Simulation summary

With r²SCANh, we obtain for PdCuAl2 (Fm-3m) a net moment of 0.00 μB per atom.
Calculations on Bi2GeTe4 (R-3m, rhombohedral) with r²SCAN+rVV10 yield a net moment of 0.00 μB per atom.
Calculations on Cu3VO4 (I-42m, tetragonal) with r²SCAN+rVV10 yield a net moment of 0.00 μB per atom.
Calculations on KZn4SnAs2 (P4/mmm, tetragonal) with DFT-PBEsol yield a net moment of 0.00 μB per atom.
With r²SCAN+rVV10, we obtain for K2TeSe4 (C2/m, monoclinic) a net moment of 0.00 μB per atom.
With DFT (r2SCAN), we obtain for SrRe2P2 (I4/mmm, tetragonal) a net moment of 0.00 μB per atom.
Calculations on Ni3CdBiS2 (R-3m, rhombohedral) with DFT-PBEsol yield a net moment of 0.00 μB per atom.
With DFT (LDA), we obtain for CaGe3 (Cmcm, orthorhombic) a net moment of 0.00 μB per atom.